Calculated properties

Calculations on orthorhombic In$_{3}$Al$_{2}$P$_{2}$As$_{3}$ (space group Imm2) with HSE06 hybrid DFT yield a calculated maximum bandgap in the neighbourhood of the Fermi energy of 1.456 eV and a calculated energy of the lowest unoccupied state relative to the highest occupied state of 1.456 eV. As measured, undoped AgAlSe2 (chalcopyrite, I-42d) has a band gap of 2.55 eV. With HSE06 hybrid DFT, we obtain for neutral antisite Ag on the Se sublattice ($\mathrm{Ag_{Se}}$) in tetragonal AgAlSe$_{2}$ (silver aluminium diselenide) (space group P-4m2) (32-atom supercell) a calculated maximum bandgap in the neighbourhood of the Fermi energy of 0.889 eV, a calculated energy of the lowest unoccupied state relative to the highest occupied state of 0.604 eV, a total spin magnetic moment of the cell of 1 Bohr magnetons and a largest single-site spin moment (m$_{max}$) of 0.118 Bohr magnetons.